First-principles data

Q: What does HSE06 hybrid DFT give for BaSrMgTeO₆ (space group F4̄3m, no. 216)?
A: The calculated energy band gap is 4.2 eV.